Calculated properties

compound; space group; functional; result
Na2MnScS4; P2/m; r²SCAN; "absolute value of the nuclear quadrupole coupling constant of scandium 7.37 MHz; highest ν_NQR(Sc) 1.58 MHz"
CsRbK2OI2; I4mm; r²SCAN+rVV10; "absolute value of the nuclear quadrupole coupling constant of rubidium 25.6 MHz; highest ν_NQR(Rb) 12.8 MHz; K-site V_zz -7.41 ×10²¹ V/m²; electric field gradient asymmetry η at the potassium nucleus 0.14; absolute value of the nuclear quadrupole coupling constant of potassium 10.8 MHz; highest ν_NQR(K) 5.42 MHz"
VNiPd4; C2/m; r²SCAN; "absolute value of the nuclear quadrupole coupling constant of nickel 9.20 MHz; highest ν_NQR(Ni) 4.60 MHz"
ScZr2TiN4; P2/m; r²SCAN; "absolute value of the nuclear quadrupole coupling constant of titanium 2.88 MHz; highest ν_NQR(Ti) 0.600 MHz"
C15H10ClFO2S; P-1; r²SCAN+rVV10; "absolute value of the nuclear quadrupole coupling constant of chlorine 68.4 MHz; highest ν_NQR(Cl) 34.3 MHz; F-site V_zz 27.4 ×10²¹ V/m²; electric field gradient asymmetry η at the fluorine nucleus 0.15"
Ca3Al2Ge2; C2/m; r²SCAN; "absolute value of the nuclear quadrupole coupling constant of germanium 54.9 MHz; highest ν_NQR(Ge) 9.15 MHz"
K2BaCd2O4; C2/m; r²SCAN; "absolute value of the nuclear quadrupole coupling constant of barium 69.9 MHz; highest ν_NQR(Ba) 39.4 MHz; Cd-site V_zz -22.3 ×10²¹ V/m²; electric field gradient asymmetry η at the cadmium nucleus 0.26"
CuTiS3; Pnma; r²SCAN; "absolute value of the nuclear quadrupole coupling constant of titanium 11.3 MHz; highest ν_NQR(Ti) 2.34 MHz"
Tl3Mg2SbTe6; C2/m; r²SCAN+rVV10; "absolute value of the nuclear quadrupole coupling constant of antimony 23.3 MHz; highest ν_NQR(Sb) 7.00 MHz"
SrAcCoO4; Ama2; r²SCAN+U; "absolute value of the nuclear quadrupole coupling constant of cobalt 110 MHz; highest ν_NQR(Co) 23.0 MHz; Ac-site V_zz -13.4 ×10²¹ V/m²; electric field gradient asymmetry η at the actinium nucleus 0.15"
SrCaGe3; Cmcm; r²SCAN; "absolute value of the nuclear quadrupole coupling constant of calcium 0.622 MHz; highest ν_NQR(Ca) 0.126 MHz"
Zr2TiN3; I4/mmm; r²SCAN; "absolute value of the nuclear quadrupole coupling constant of titanium 15.0 MHz; highest ν_NQR(Ti) 3.22 MHz"
hexagonal perovskite Ba3MgRu2O9; -; r²SCAN; "absolute value of the nuclear quadrupole coupling constant of ruthenium 8.47 MHz; highest ν_NQR(Ru) 2.54 MHz"
Ba2MgThS5; Cmc21; r²SCAN+rVV10; "absolute value of the nuclear quadrupole coupling constant of thorium 1227 MHz; highest ν_NQR(Th) 342 MHz"
VOCl3; Pnma; r²SCAN+rVV10; "absolute value of the nuclear quadrupole coupling constant of oxygen 0.904 MHz; highest ν_NQR(O) 0.271 MHz"
NbAsO4; Pna21; r²SCAN; "absolute value of the nuclear quadrupole coupling constant of arsenic 191 MHz; highest ν_NQR(As) 95.9 MHz"
Ba2Ca6Mg; C2/m; r²SCAN; "absolute value of the nuclear quadrupole coupling constant of magnesium 1.95 MHz; highest ν_NQR(Mg) 0.583 MHz"
MgTi2Pt2; P4/mbm; r²SCAN; "absolute value of the nuclear quadrupole coupling constant of titanium 20.4 MHz; highest ν_NQR(Ti) 3.93 MHz"
Sr3In2O5Br2; I4/mmm; r²SCAN+rVV10; "absolute value of the nuclear quadrupole coupling constant of bromine 28.6 MHz; highest ν_NQR(Br) 14.3 MHz"
Sr2CuH6; I4/mmm; r²SCAN; "absolute value of the nuclear quadrupole coupling constant of copper 21.5 MHz; highest ν_NQR(Cu) 10.8 MHz"
Mg3CuAl3Si2; P-62m; r²SCAN; "absolute value of the nuclear quadrupole coupling constant of copper 5.44 MHz; highest ν_NQR(Cu) 2.72 MHz; Al-site V_zz 0.44 ×10²¹ V/m²; electric field gradient asymmetry η at the aluminum nucleus 0.53; absolute value of the nuclear quadrupole coupling constant of aluminum 1.55 MHz; highest ν_NQR(Al) 0.444 MHz"
C14H20N2S2; P21/c; r²SCAN+rVV10; "absolute value of the nuclear quadrupole coupling constant of sulfur 25.7 MHz; highest ν_NQR(S) 13.2 MHz"
TaClF8; Pcca; r²SCAN+rVV10; "absolute value of the nuclear quadrupole coupling constant of chlorine 156 MHz; highest ν_NQR(Cl) 78.2 MHz"
aeschynite-type CaTa2O6; -; r²SCAN; "absolute value of the nuclear quadrupole coupling constant of tantalum 764 MHz; highest ν_NQR(Ta) 149 MHz"